Computed values

Q: What does DFT (LDA) give for PtPd₃Te₂Se₆ in P1 (remark: doubtful: it includes the strain energy of another functional's geometry)?
A: The ΔE_mix vs. C2/m PtPd₃Te₈ and C2/m PtPd₃Se₈ is 2.533 meV per atom.